Simulation summary

Si(111) with one H on each top Si atom, etch step (*Si)2Si(OH)2 + HF(g) → (*Si)SiF(OH)2 + *SiH (HF breaking the Si-Si back bond; once the site has reacted with 1 H2O), periodic surface cell, 1.15 nm² in area
functional: transition-state theory on r²SCAN+rVV10
remark: this method missed its lab check on barriers
log10 of the gas-surface reaction rate per open site in s⁻¹ at 1 Torr and 25 °C, gas phase as the initial state: -13.1
log10 of the gas-surface reaction rate per open site in s⁻¹ at 1 Torr and 250 °C, gas phase as the initial state: -6.5
log10 of the gas-surface reaction rate per open site in s⁻¹ at 1 Torr and 600 °C, gas phase as the initial state: -2.8
log10 of the rate constant (s⁻¹) from the adsorbed state at 25 °C: -11.1
log10 of the rate constant (s⁻¹) from the adsorbed state at 250 °C: -1.0
log10 of the rate constant (s⁻¹) from the adsorbed state at 600 °C: 4.4